Calculated properties

According to DFT (r2SCAN), O4TiV (P2_1/c, No. 14) (-0.5% biaxial strain parallel to (001)) has a theoretical band gap of 0.00 eV. At the DFT (LDA) level, GaO6Sc3 (R3, No. 146) (constrained to the In3GaO6 lattice) shows a directional harmonic mean hole mass ⟨1/m_h*⟩⁻¹ of 1.162 m₀.